transition-state theory on r2SCAN+rVV10 gives the reaction HfCp2Cl2 → HfC10H10Cl* + Cl* (HfCp2Cl2 = dichlorobis(cyclopentadienyl)hafnium) on amorphous Ta2O5 with 4.7 OH/nm² (1.27 nm² supercell, gas pressure 10 Pa) (remark: this method missed its lab check on sticking probabilities; one patch of a glass that a learned potential made; other bonds change too; the product can fall back, so it assumes a further step that takes 1 s; the slab has a lower form; with estimated vibrations) a log10 of the net rate per site in s⁻¹, ignoring competing reactions (150 °C) of 2.1, a log10 of the net rate per site in s⁻¹, ignoring competing reactions (250 °C) of 0.6, a log10 of the net rate per site in s⁻¹, ignoring competing reactions (350 °C) of -1.9 and a log10 of the net rate per site in s⁻¹, ignoring competing reactions (450 °C) of -3.6.
transition-state theory on optB88-vdW//r2SCAN+rVV10 gives the reaction [C2H3O2]* + MoF6 → F* + [C2H3O2]MoF5* at a full inhibitor layer of acetic acid (bound by AcOH → C2H3O2* + ½ H2; 5.6 per nm²) on pristine TiN(100) (1.78 nm² supercell, gas pressure 10 Pa) (remark: not checked against measurements; each molecule is taken to wait as the bound ion; from a constrained structure, not a true saddle; its electronic state is in doubt; the adsorbed precursor is ionized, so this holds only at about one per cell; the product can fall back, so it assumes a further step that takes 1 s; with estimated vibrations) a log10 of the net rate per site in s⁻¹, ignoring competing reactions (250 °C) of -3.1, a log10 of the net rate per site in s⁻¹, ignoring competing reactions (400 °C) of -3.0 and a log10 of the net rate per site in s⁻¹, ignoring competing reactions (550 °C) of -4.6.
transition-state theory on optB88-vdW//r2SCAN+rVV10 predicts that the reaction N-H* + HfI4 → N-HfI3* + HI at a full inhibitor layer of acetylacetone (enol) (bound by Hacac + NH2* → C5H7O2* + NH3; 3.4 per nm²) on a-Si3N4 with 4.3 NH2/nm² and 4.3 NH/nm² (1.16 nm² supercell, gas pressure 10 Pa) (remark: not checked against measurements; from a constrained structure, not a true saddle; its edge-sharing tetrahedra may be unusually reactive; one patch of a glass that a learned potential made; other bonds change too; the final products' energy is unknown; the slab has a lower form; with estimated vibrations) has a log10 of the net rate per site in s⁻¹, ignoring competing reactions (150 °C) of -54.3, a log10 of the net rate per site in s⁻¹, ignoring competing reactions (250 °C) of -42.8 and a log10 of the net rate per site in s⁻¹, ignoring competing reactions (350 °C) of -36.4.
transition-state theory on rev-vdW-DF2//r2SCAN+rVV10 gives the reaction C4H9S* + H2O → BuSH + OH* at a full inhibitor layer of butanethiol (bound by BuSH + OH* → C4H9S* + H2O; 3.0 per nm²) on hydroxylated m-ZrO2(-111), bridging OH coverage 4.5 nm⁻² (1.33 nm² supercell, gas pressure 10 Pa) (remark: r2SCAN+rVV10 missed its lab check on layers' densities and losses; the loss may only thin the layer) a log10 of the net rate per site in s⁻¹, ignoring competing reactions (150 °C) of 1.0, a log10 of the net rate per site in s⁻¹, ignoring competing reactions (250 °C) of 2.0, a log10 of the net rate per site in s⁻¹, ignoring competing reactions (350 °C) of 2.4 and a log10 of the net rate per site in s⁻¹, ignoring competing reactions (450 °C) of 2.4.
transition-state theory on rev-vdW-DF2//r2SCAN+rVV10 predicts that the reaction [CH3O3S]* + Mo(CO)6 → [CH3O3S]Mo(CO)5* + CO at a full inhibitor layer of methanesulfonic acid (bound by MeSO3H → CH3SO3* + ½ H2; 6.1 per nm²), less one molecule per cell, on clean W(110) surface (1.48 nm² supercell, gas pressure 10 Pa) (remark: not checked against measurements; with estimated vibrations) has a log10 of the net rate per site in s⁻¹, ignoring competing reactions (150 °C) of -15.3, a log10 of the net rate per site in s⁻¹, ignoring competing reactions (250 °C) of -12.9 and a log10 of the net rate per site in s⁻¹, ignoring competing reactions (350 °C) of -11.2.
transition-state theory on r2SCAN+rVV10 gives the reaction HfCl4 → HfCl3* + Cl* at a full inhibitor layer of 3-hexyne (bound by hexyne → C6H9* + H*; 2.6 per nm²), less one molecule per cell, on clean C54-TiSi2(001) surface (1.57 nm² supercell, gas pressure 10 Pa) (remark: not checked against measurements; from a constrained structure, not a true saddle; the product can fall back, so it assumes a further step that takes 1 s; the slab has a lower form; with estimated vibrations) a log10 of the net rate per site in s⁻¹, ignoring competing reactions (150 °C) of -6.4, a log10 of the net rate per site in s⁻¹, ignoring competing reactions (250 °C) of -5.2 and a log10 of the net rate per site in s⁻¹, ignoring competing reactions (350 °C) of -4.4.
transition-state theory on optB88-vdW//r2SCAN+rVV10 gives the reaction Ru(tmm)(CO)3 → Ru(tmm)(CO)2* + CO* (Ru(tmm)(CO)3 = tricarbonyl(trimethylenemethane)ruthenium) at a full inhibitor layer of acetylacetone (enol) (bound by Hacac → C5H7O2* + ½ H2; 3.3 per nm²), less one molecule per cell, on clean Mo(110) surface (1.54 nm² supercell, gas pressure 10 Pa) (remark: not checked against measurements; from a constrained structure, not a true saddle; the product can fall back, so it assumes a further step that takes 1 s; the top may be a constrained point on the way into the layer; with estimated vibrations) a log10 of the net rate per site in s⁻¹, ignoring competing reactions (150 °C) of -3.8, a log10 of the net rate per site in s⁻¹, ignoring competing reactions (250 °C) of -5.3 and a log10 of the net rate per site in s⁻¹, ignoring competing reactions (350 °C) of -6.9.
transition-state theory on rev-vdW-DF2//r2SCAN+rVV10 gives the reaction O-H* + HfCl4 → O-HfCl3* + HCl at a full inhibitor layer of benzotriazole (bound by benzotriazole + OH* → C6H4N3* + H2O; 2.1 per nm²) on amorphous SiO2 with 4.1 OH/nm² (1.45 nm² supercell, gas pressure 10 Pa) (remark: not checked against measurements; one patch of a glass that a learned potential made; the slab has a lower form; with estimated vibrations) a log10 of the net rate per site in s⁻¹, ignoring competing reactions (150 °C) of 1.0, a log10 of the net rate per site in s⁻¹, ignoring competing reactions (250 °C) of 0.8 and a log10 of the net rate per site in s⁻¹, ignoring competing reactions (350 °C) of 0.7.
transition-state theory on r2SCAN+rVV10 gives the reaction [C4H9O3P]H* + Ru(EtCp)2 → [C4H9O3P]Ru(EtCp)* + EtCpH (Ru(EtCp)2 = bis(ethylcyclopentadienyl)ruthenium) at a full inhibitor layer of butylphosphonic acid (bound by BuPO3H2 → PC4H10O3* + ½ H2; 5.4 per nm²) on clean Cu(111) surface (1.48 nm² supercell, gas pressure 10 Pa) (remark: not checked against measurements; from a constrained structure, not a true saddle; the final products' energy is unknown; with estimated vibrations) a log10 of the net rate per site in s⁻¹, ignoring competing reactions (150 °C) of -75.7, a log10 of the net rate per site in s⁻¹, ignoring competing reactions (250 °C) of -61.3 and a log10 of the net rate per site in s⁻¹, ignoring competing reactions (350 °C) of -51.5.
transition-state theory on r2SCAN+rVV10 gives the reaction Mo(cht)(CO)3 → Mo(cht)(CO)2* + CO (Mo(cht)(CO)3 = tricarbonyl(cycloheptatriene)molybdenum) on amorphous Al2O3 with 7.2 OH per nm² (1.11 nm² cell, gas at 10 Pa) (remark: this method missed its lab check on sticking probabilities; one patch of a glass that a learned potential made; the slab has a lower form) a log10 of the net rate per site in s⁻¹, ignoring competing reactions (150 °C) of -5.4, a log10 of the net rate per site in s⁻¹, ignoring competing reactions (250 °C) of -4.8, a log10 of the net rate per site in s⁻¹, ignoring competing reactions (350 °C) of -4.3 and a log10 of the net rate per site in s⁻¹, ignoring competing reactions (450 °C) of -4.0.
transition-state theory on r2SCAN+rVV10 predicts that the reaction O-[C3H9Si]* + Hf(NMe2)4 → O-Hf(NMe2)3* + [C3H9Si]NMe2 (Hf(NMe2)4 = tetrakis(dimethylamido)hafnium) at a full inhibitor layer of (diethylamino)trimethylsilane (bound by SiMe3(NEt2) + H* → SiC3H9* + C4H11N; 2.5 per nm²) on amorphous HfO2 with 6.7 OH/nm² (1.19 nm² supercell, gas pressure 10 Pa) (remark: not checked against measurements; an unconfirmed saddle; one patch of a glass that a learned potential made; other bonds change too; with estimated vibrations) has a log10 of the net rate per site in s⁻¹, ignoring competing reactions (150 °C) of -19.9, a log10 of the net rate per site in s⁻¹, ignoring competing reactions (250 °C) of -17.5 and a log10 of the net rate per site in s⁻¹, ignoring competing reactions (350 °C) of -15.9.
transition-state theory on r2SCAN+rVV10 predicts that the reaction H2 → H* + H* on disordered RuO2 layer on Ru(0001), with 3.8 OH per nm² (a model of ruthenium's native oxide) (1.57 nm² supercell, gas pressure 10 Pa) (remark: this method missed its lab check on barriers; one patch of a glass that a learned potential made; the product can fall back, so it assumes a further step that takes 1 s; with estimated vibrations) has a log10 of the net rate per site in s⁻¹, ignoring competing reactions (150 °C) of -3.3, a log10 of the net rate per site in s⁻¹, ignoring competing reactions (250 °C) of -5.0, a log10 of the net rate per site in s⁻¹, ignoring competing reactions (350 °C) of -6.1 and a log10 of the net rate per site in s⁻¹, ignoring competing reactions (450 °C) of -6.9.
transition-state theory on optB88-vdW//r2SCAN+rVV10 gives the reaction HfI4 → HfI3* + I* on bare Pt(111) (1.07 nm² cell, gas at 10 Pa) (remark: r2SCAN+rVV10 missed its lab check on sticking probabilities; its electronic state is in doubt; the product can fall back, so it assumes a further step that takes 1 s) a log10 of the net rate per site in s⁻¹, ignoring competing reactions (150 °C) of 2.8, a log10 of the net rate per site in s⁻¹, ignoring competing reactions (250 °C) of 2.3, a log10 of the net rate per site in s⁻¹, ignoring competing reactions (350 °C) of 1.8 and a log10 of the net rate per site in s⁻¹, ignoring competing reactions (450 °C) of 1.6.
transition-state theory on rev-vdW-DF2//r2SCAN+rVV10 gives the reaction O-H* + Ru(EtCp)2 → O-Ru(EtCp)* + EtCpH (Ru(EtCp)2 = bis(ethylcyclopentadienyl)ruthenium) at a full inhibitor layer of (dimethylamino)trimethylsilane (bound by SiMe3(NMe2) + H* → SiC3H9* + C2H7N; 2.7 per nm²) on amorphous WO3 with 4.1 OH/nm² (model of the native oxide on W) (1.46 nm² supercell, gas pressure 10 Pa) (remark: not checked against measurements; a higher saddle may lie on the way; an unconfirmed saddle; one patch of a glass that a learned potential made; with estimated vibrations) a log10 of the net rate per site in s⁻¹, ignoring competing reactions (150 °C) of -38.0, a log10 of the net rate per site in s⁻¹, ignoring competing reactions (250 °C) of -30.9 and a log10 of the net rate per site in s⁻¹, ignoring competing reactions (350 °C) of -26.1.
transition-state theory on rev-vdW-DF2//r2SCAN+rVV10 gives the reaction Ru(dmbd)(CO)3 → Ru(dmbd)(CO)2* + CO* (Ru(dmbd)(CO)3 = tricarbonyl(2,3-dimethylbutadiene)ruthenium) at a full inhibitor layer of aniline (bound by aniline → C6H6N* + ½ H2; 1.9 per nm²), less one molecule per cell, on clean Ru(0001) surface (1.57 nm² supercell, gas pressure 10 Pa) (remark: not checked against measurements; an upper limit; with estimated vibrations) a log10 of the net rate per site in s⁻¹, ignoring competing reactions (150 °C) of 4.2, a log10 of the net rate per site in s⁻¹, ignoring competing reactions (250 °C) of 4.1 and a log10 of the net rate per site in s⁻¹, ignoring competing reactions (350 °C) of 4.1.
transition-state theory on HSE06-D3(BJ)//r2SCAN+rVV10 predicts that the reaction Hf(NMe2)4 → Hf(NMe2)3* + NMe2* (Hf(NMe2)4 = tetrakis(dimethylamido)hafnium) at a full inhibitor layer of (dimethylamino)trimethylsilane (bound by SiMe3(NMe2) + H* → SiC3H9* + C2H7N; 2.7 per nm²), less one molecule per cell, on amorphous MoO3 with 4.1 OH per nm² (a model of molybdenum's native oxide) (1.46 nm² cell, gas at 10 Pa) (remark: not checked against measurements; from a constrained structure, not a true saddle; one patch of a glass that a learned potential made; the product can fall back, so it assumes a further step that takes 1 s; with estimated vibrations) has a log10 of the net rate per site in s⁻¹, ignoring competing reactions (150 °C) of -11.1, a log10 of the net rate per site in s⁻¹, ignoring competing reactions (250 °C) of -11.2 and a log10 of the net rate per site in s⁻¹, ignoring competing reactions (350 °C) of -11.9.